Computed values

Task: estimate the r2SCAN meta-GGA result for BaZn2Ga (Amm2).
Answer: elastic constant (C44) 13.6 GPa, elastic constant (C55) 13.3 GPa and elastic constant (C66) 34.0 GPa

Task: estimate the r2SCAN meta-GGA result for wolframite-type GaTaO4 (P2/c).
Answer: elastic constant (C46) -8.6 GPa